Computed values

Compound; Symmetry; Theory; Result
lead cadmium telluride PbCdTe2; P3m1, No. 156; PET-OMat-S (machine-learned potential); cell volume per atom 42.2 Å3/atom
hcp Cu; -; PBEsol; minimum optical phonon frequency ω_min at the Γ point (imaginary modes negative) 108.1 1/cm